{"formula": "Y2Os2Ge2B", "sg": "No. 12", "xc": "r2SCAN meta-GGA", "4d-projected electron count per Y site in the occupied bands": 2.0, "mean energy of the filled yttrium 4d states measured from the Fermi level [eV]": -2.70, "5d-projected electron count per Os site in the occupied bands": 7.1, "mean energy of the filled osmium 5d states measured from the Fermi level [eV]": -2.95, "4s-projected electron count per Ge site in the occupied bands": 1.3, "mean energy of the filled germanium 4s states measured from the Fermi level [eV]": -9.42}
{"formula": "NaLiCO3 (lithium sodium carbonate)", "sg": "No. 1", "xc": "r2SCAN meta-GGA", "2p-projected electron count per C site in the occupied bands": 1.4, "barycentre of the filled part of the C 2p band referenced to the valence band edge Ev [eV]": -6.01, "2p-projected electron count per O site in the occupied bands": 4.9, "barycentre of the filled part of the O 2p band referenced to the valence band edge Ev [eV]": -3.10}
{"formula": "BaMgCuAs2", "sg": "No. 119", "xc": "r2SCAN meta-GGA", "4p-projected electron count per As site in the occupied bands": 4.6, "mean energy of the filled arsenic 4p states measured from the Fermi level [eV]": -2.31}
{"formula": "C15H14BrNO", "sg": "No. 1", "xc": "r²SCAN+rVV10", "2p-projected electron count per N site in the occupied bands": 3.5, "barycentre of the filled part of the N 2p band referenced to the valence band edge Ev [eV]": -3.73, "4p-projected electron count per Br site in the occupied bands": 5.0, "barycentre of the filled part of the Br 4p band referenced to the valence band edge Ev [eV]": -2.89}